Computed values

LuAuGe (space group Pnma) by r²SCAN => ρ 12.66 g cm⁻³, formation energy ΔEcp relative to the most competing phases 33 meV/atom, cohesive energy per atom 4.67 eV atom⁻¹, density of states at the Fermi level 0.12 per eV per atom
Rb5Tl2In2I9 (space group P-3m1) by r²SCAN => ρ 4.29 g cm⁻³, formation energy ΔEcp relative to the most competing phases 17 meV/atom, cohesive energy per atom 2.57 eV atom⁻¹
CsV2O5 (space group Ama2) by r²SCAN+U => ρ 3.68 g cm⁻³ [observed: CsV2O5 (monoclinic, P21/c): density = 3.87 g/cm³]
BaPd2Pb2 (space group C2/m) by r²SCAN => ρ 9.40 g cm⁻³, formation energy ΔEcp relative to the most competing phases -61 meV/atom, cohesive energy per atom 3.78 eV atom⁻¹, density of states at the Fermi level 0.46 per eV per atom
K2MnCl6 (space group Fm-3m) by r²SCAN+U => ρ 2.51 g cm⁻³, formation energy ΔEcp relative to the most competing phases -31 meV/atom [observed: density = 2.56 g/cm³ (K2PtCl6 type, powder, X-ray density)]
La2Cu2I (space group R-3m) by PBE => ρ 6.29 g cm⁻³, cohesive energy per atom 3.96 eV atom⁻¹, density of states at the Fermi level 0.77 per eV per atom
Ta2Ni3Ge (space group P63/mmc) by r²SCAN => ρ 12.80 g cm⁻³, formation energy ΔEcp relative to the most competing phases 27 meV/atom, cohesive energy per atom 5.99 eV atom⁻¹, density of states at the Fermi level 0.51 per eV per atom
MnFe2B (space group I-4) by r²SCAN => ρ 7.21 g cm⁻³, formation energy ΔEcp relative to the most competing phases 76 meV/atom, cohesive energy per atom 4.85 eV atom⁻¹, density of states at the Fermi level 0.56 per eV per atom
MgScAlO4 (space group P2/m) by PBE => ρ 3.45 g cm⁻³, formation energy ΔEcp relative to the most competing phases 31 meV/atom, cohesive energy per atom 6.17 eV atom⁻¹
GdNiO3 (space group Pnma) by PBE => ρ 7.94 g cm⁻³, formation energy ΔEcp relative to the most competing phases -1 meV/atom, cohesive energy per atom 5.70 eV atom⁻¹, density of states at the Fermi level 0.19 per eV per atom
Cs5AuTe2 (space group R-3m) by PBE => ρ 3.77 g cm⁻³, formation energy ΔEcp relative to the most competing phases 19 meV/atom, cohesive energy per atom 2.27 eV atom⁻¹
Be2As2O7 (space group P-3) by r²SCAN+rVV10 => ρ 3.11 g cm⁻³, formation energy ΔEcp relative to the most competing phases 110 meV/atom, cohesive energy per atom 4.91 eV atom⁻¹
MnOsO4 (space group P21/c) by r²SCAN => ρ 8.50 g cm⁻³, cohesive energy per atom 5.33 eV atom⁻¹
chalcopyrite AgInS2 by PBE => ρ 4.72 g cm⁻³, formation energy ΔEcp relative to the most competing phases -48 meV/atom, cohesive energy per atom 3.18 eV atom⁻¹ [observed: density = 5 g/cm³ (chalcopyrite, X-ray)]
VMo4AlB2 (space group I4/mcm) by r²SCAN => ρ 8.02 g cm⁻³, formation energy ΔEcp relative to the most competing phases 66 meV/atom, cohesive energy per atom 5.83 eV atom⁻¹, density of states at the Fermi level 0.44 per eV per atom
defect chalcopyrite CdAl2Te4 by r²SCAN+rVV10 => ρ 4.98 g cm⁻³, formation energy ΔEcp relative to the most competing phases -25 meV/atom, cohesive energy per atom 3.24 eV atom⁻¹ [observed: density = 5.1 g/cm³ (defect chalcopyrite (uncertain))]